Computed values

## Sr2BiVO6 in Cmc21
r²SCAN+U results
magnetization M: 0.00 μB/atom

## Zr<sub>2</sub>NbC<sub>3</sub> in Pnma, orthorhombic
r2SCAN results
magnetization M: 0.00 μB/atom

## Mo2Te3Se in P3m1
rev-vdW-DF2 results
magnetization M: 0.00 μB/atom

## K<sub>5</sub>Bi<sub>2</sub>As<sub>2</sub> in C2/m, monoclinic
r²SCAN+rVV10 results
magnetization M: 0.00 μB/atom

## rock-salt calcium sulphide
r²SCAN+rVV10 results
magnetization M: 0.00 μB/atom

## wurtzite TlAs
r2SCAN results
magnetization M: 0.00 μB/atom

## SnV<sub>2</sub>O<sub>6</sub> in P4<sub>2</sub>/mnm, tetragonal
r2SCAN results
magnetization M: 0.22 μB/atom

## SmMn<sub>2</sub> in Cmcm, orthorhombic
r2SCAN results
remark: 4f moments left out
magnetization M: 0.00 μB/atom

## strontium metatantalate (SrTa<sub>2</sub>O<sub>6</sub>) in C2/c, monoclinic
r²SCAN+rVV10 results
magnetization M: 0.00 μB/atom

## V<sub>4</sub>AlSn in Cmmm, orthorhombic
r2SCAN results
magnetization M: 0.00 μB/atom

## manganochromite (manganese(II) chromite)
r2SCAN results
magnetization M: 0.29 μB/atom
experimental value: saturation moment per atom 0.171 μB (spinel, 4 K)

## SrLaCd in I4/mmm
r2SCAN results
magnetization M: 0.00 μB/atom

## MoPt<sub>2</sub>Si<sub>3</sub> in Pmc2<sub>1</sub>, orthorhombic
r2SCAN results
magnetization M: 0.00 μB/atom

## TaNbW in Fmm2
r2SCAN results
magnetization M: 0.00 μB/atom

## lanthanum oxytelluride (La<sub>2</sub>O<sub>2</sub>Te) in P-3m1, trigonal
r2SCAN results
magnetization M: 0.00 μB/atom

## ScSeS in Cmcm, orthorhombic
r²SCAN+rVV10 results
magnetization M: 0.00 μB/atom